Simulation summary

- F-Si(111) with one Si-F bond on each topmost Si atom, recoil ejection of SiF from the surface, recoil group: whole SiF, direction: outward normal, Si-Si bonds to surface: 3, depth of group's Si below highest atom: 1.61 Å, cell: 1.15 nm², temperature: 0 K: r²SCAN (remark: this method missed its lab check on differences between elements' cohesive energies) frozen-atom removal energy (to take neutral SiF far away with every atom frozen) 6.08 eV